Simulation summary

| Formula | Space group | System | Method | Remark | Result |
|---|---|---|---|---|---|
| PtAl | P2$_1$3 | O in an interstitial position (O$_\text{i}$) | r²SCAN + defect scattering theory | not checked against measurements; only the initial slope, as a whole at.% may add far less; spin-orbit coupling would change it | residual resistivity in the dilute limit 75.2 μΩ cm per at.% |
| amorphous SiO$_2$ with 4.1 OH/nm² | - | reaction O-H* + SiH4 → O-SiH3* + H2, 1.45 nm² cell | r²SCAN+rVV10 | not checked against measurements; one patch of a glass that a learned potential made; the slab has a lower form | reaction energy (from the separated reactants to the adsorbed products) -0.87 eV; reaction energy (from the separated reactants to the separated products) -0.84 eV; desorption energy of the gaseous product 0.03 eV |
| bcc Mo Σ9(114)[1$\bar{1}$0] symmetric tilt grain boundary containing interstitial C | - | one C atom per 0.21 nm² of boundary, pulled along its normal at 0 K with the lateral lattice held, 36-site bicrystal 4.5 Å across at its narrowest with boundaries 14 Å apart, strain counted from the clean bicrystal's length | r2SCAN meta-GGA | - | distance between the C-Mo neighbours that the load stretches most (at 0% strain) 2.25 Å; radius of the largest void, to the nearest nucleus (at 0% strain) 1.9 Å |
| Si nitride Si-N bond cleavage by HF + H$_3$O⁺ (Si(OH)$_3$-N(SiH$_3$)$_2$ cluster, water as solvent) | - | 3 further explicit waters, etchant at 1 mol/L, its parts already together, associative path | DLPNO-CCSD(T)/CBS//B3LYP-D4 plus ωB97M-V/SMD solvation | this method missed its lab check; ωB97M-V's Si-N barriers are far below those from measured etch rates | Gibbs energy barrier at 25 °C (largest rise from the reactants or any minimum reached first) 59.2 kJ/mol; log10 of the Eyring rate per bond in s⁻¹ (25 °C, 1 mol/L of preassociated etchant) 2.4 |
| In-Ga-Zn oxide (amorphous, 3:1:1 metal atomic ratio) | - | metal with a share of the trapped electrons at interstitial H (charge -1; with two electrons trapped on metals) | r²SCAN ΔSCF | not checked against measurements; a learned potential made the glass; most sites may ionize in a larger cell; most sites include a lasting rearrangement of the glass; most sites are probably less stable than at charge +1 | scatter (1σ) of the core-level In 3d binding-energy shift (over 17 sites where that is In) 0.25 eV |
| In-Ga-Zn oxide (amorphous, 1:3:6 metal atomic ratio) | - | O atom (bonded to 2 Ga and 1 Zn; 3.29 Å from the defect) at interstitial H (charge +1; as a hydroxyl; nearest metals Ga at 2.4 Å, Zn at 2.6 Å, Zn at 2.7 Å, Zn at 2.8 Å and Ga at 3.2 Å) | r2SCAN meta-GGA | not checked against measurements; a learned potential made the glass; without the cell's charged background, about 0.2 eV higher per unit of positive charge; with the core hole its sign may differ | initial-state O 1s binding-energy shift (relative to its element's mean in the defect-free film) 0.25 eV; initial-state O 1s binding-energy shift (relative to the same atom without the defect) 0.09 eV |
| an isolated pair of neutral Nb and La atoms | - | lowest electronic state found, relative to the separate atoms | scalar-relativistic CCSD(T) | not checked against measurements; less sure, as one determinant describes the pair poorly | interaction energy (2 Å apart) -1.162 eV; interaction energy (2.2 Å apart) -2.679 eV |
| reaction of adsorbed acac with adsorbed O to give adsorbed CH$_3$C(O)CHC(CH$_2$)O and OH on Cu(111) | - | acac: acetylacetonate | harmonic transition-state theory on rev-vdW-DF2 | this method missed its lab check on barriers | log10 of the backward rate constant in s⁻¹ (300 °C, per site at unit coverages) 8.2 |
| monoclinic HfO$_2$ | - | H–Si defect pair (H$_\text{i}$–Si$_\text{Hf}$), charge +1, C1 symmetry, local vibrational mode: the highest of 6, mainly a stretch of O-H | PBEsol at r²SCAN's lattice | rough, as the stretch pulls hard on its neighbours | harmonic wavenumber 3039 cm-1 |
| gas-phase reaction Zr(NEtMe)4 + NH3 → Zr(NH2)(NEtMe)3 + HNEtMe | - | - | ωB97M-V//PBE0-D3(BJ) | not checked against measurements; the barrier from the reactants' complex may be much higher | activation enthalpy at 298 K (one step, from separated reactants) 14.0 kJ/mol; Gibbs energy of activation at 298 K and 1 bar (one step, from separated reactants) 64 kJ/mol; Gibbs energy of activation at 500 K and 1 bar (one step, from separated reactants) 98 kJ/mol; Gibbs energy of activation at 700 K and 1 bar (one step, from separated reactants) 130 kJ/mol |
| tetragonal (P42/nmc) Hf0.5Zr0.5O2 with Ga on 6.25% of the cation sites and compensating vacancies on 1.56% of the O sites | - | clamped to the polar phase's (001) plane at +1% biaxial strain, in its own lowest orientation, one quasi-random Hf15Zr15Ga2O63 cell | r²SCAN+rVV10 | this method missed its lab check; the tetragonal cell is distorted, and is tetragonal only on average; the atoms moved further after the cell was relaxed, which leaves some stress | mean static permittivity (at fixed strain) 33.4; static permittivity normal to the film (at fixed strain, with its fourfold axis in the film's plane) 36.6; lowest principal static permittivity (at fixed strain) 18.8; middle principal static permittivity (at fixed strain) 36.6; highest principal static permittivity (at fixed strain) 44.8 |
| zinc-blende BP | - | Mo substituting for B (Mo$_\text{B}$) | DD-RSH-CAM | less sure for a partly filled d or f shell | transition level above valence band (+1/0) 0.80 eV; transition level below conduction band (+1/0) 1.15 eV; transition level above valence band (0/-1) 1.40 eV; transition level below conduction band (0/-1) 0.55 eV |
| the gas-phase reaction W(OiPr)6 + NH3 → W(NH2)(OiPr)5 + iPrOH | - | - | ωB97M-V//PBE0-D3(BJ) | not checked against measurements; the barrier from the reactants' complex may be much higher | activation enthalpy at 298 K (one step, from separated reactants) 117.2 kJ/mol; Gibbs energy of activation at 298 K and 1 bar (one step, from separated reactants) 166 kJ/mol; Gibbs energy of activation at 500 K and 1 bar (one step, from separated reactants) 199 kJ/mol; Gibbs energy of activation at 700 K and 1 bar (one step, from separated reactants) 231 kJ/mol |
| MoCl5 adsorbed on bare InP(110) | - | coverage 0.68 per nm², intact | ωB97M-V//r²SCAN+rVV10 | the same calculation in r2SCAN+rVV10 missed its lab check; partly dissociated, with a bond stretched by over 18% | adsorption energy (negative if bound) -2.80 eV |
| cation-codoped polar orthorhombic ZrO$_2$ containing In (3.12% of cation sites) and Nb (3.12% of cation sites) | - | stress-free, one quasi-random Zr30InNbO64 cell, uniform polarization reversal through the tetragonal structure | r2SCAN meta-GGA | the same calculation in r2SCAN+rVV10 missed its lab check; real films switch at far lower fields | intrinsic coercive field from the path's steepest slope (forward) 9.6 MV/cm; intrinsic coercive field from the path's steepest slope (backward) 9.8 MV/cm |
| gaseous Cr(PF3)⁻ | - | sextet, anion of: (trifluorophosphine)chromium | r²SCAN-D4//ωB97X-D3(BJ) | the quartet is spin-contaminated, so the true gap may differ much | electronic energy of the quartet relative to the sextet 0.46 eV |